IrPtGe (F-43m) by hybrid DFT (HSE06) → bulk modulus 236 GPa
gamma-CuI (F-43m), at 1 GPa by PET-OMAD-S (machine-learned potential) → shear modulus (Hill average) 14.74 GPa, Young's modulus (Hill average) 40.52 GPa, elastic constant C11 64.49 GPa, elastic constant C12 48.38 GPa, elastic constant C44 22.07 GPa, Poisson's ratio (Hill average) 0.374; vs expt.: CuI (sphalerite, F-43m) at ambient pressure: C11 = 45.1 GPa, C12 = 30.7 GPa, C44 = 18.2 GPa
ZnNb4C2S (P-6m2) by SevenNet-0 (machine-learned potential) → bulk modulus 143 GPa
Heusler AlCu2Ti, biaxially strained by +1.6% in the (001) plane, cell otherwise fixed by DFT (r2SCAN) → density of states within about 0.2 eV of the Fermi level 0.411 states/eV per atom, mean Fermi velocity 5.177 10⁵ m/s, energy relative to the unstrained cell 6.386 meV/atom, mean in-plane stress, positive in tension 4.667 GPa
MoNb3S8 (R3m) by rMS-RPBEl (remark: doubtful: it includes the strain energy of another functional's geometry) → energy of mixing from MoS2 and NbS2 in the R3m structure 9.027 meV/atom
CdMg3S2Te2 (Pm), +1.5% biaxial strain in the (001) plane, other dimensions held by DFT-PBEsol → theoretical band gap 0.90 eV
PdLaGe (I41md) by hybrid DFT (HSE06) → volume 23.1 Å³ per atom
Be4Na4AsP3 (I4mm), at 3 gigapascals by DFT-PBEsol → theoretical smallest direct gap 1.483 eV
ZrHf3CN3 (Pm-3m), biaxially strained by +1.6% in the (110) plane, cell otherwise fixed by vdW-DF-cx → density of states within about 0.2 eV of the Fermi level 0.290 states/eV per atom
Ga2CuPt2 (P-3m1) by HISS → density of states within about 0.2 eV of the Fermi level 0.317 states/eV per atom
ordered TiTa0.5Nb1.5 (P3m1), constrained to the Ti2TaW3 lattice by hybrid DFT (HSE06) → density of states within about 0.2 eV of the Fermi level 1.044 states/eV per atom
MgBaTeSe (Pm) by DFT-PBEsol → hole mass (harmonic mean over directions) 0.297 m_e, shear modulus (Hill average) 19.25 GPa, Young's modulus (Hill average) 50.04 GPa, highest zone-centre vibration of the computed cell 254.1 cm⁻¹, energy of mixing from BaMgTe2 and BaMgSe2 in the R3m structure 27.78 meV/atom, Poisson's ratio (Hill average) 0.300
BiCu2CsCl6 (R-3), -3% [0001] uniaxial strain by DFT-PBEsol → energy relative to the unstrained cell 0.521 meV/atom, uniaxial stress, positive in tension -0.148 GPa
NiCoLaAs2 (I-4m2), -3% [001] uniaxial strain by hybrid DFT (HSE06) (remark: doubtful) → energy relative to the unstrained cell 3.289 meV/atom, uniaxial stress, positive in tension -1.631 GPa
TaYO4 (Cmc21) by DFT-PBEsol (remark: doubtful) → electron effective mass 1.63 electron masses
TaW3N4 (Pm) by HISS+SOC → theoretical band gap 0.00 eV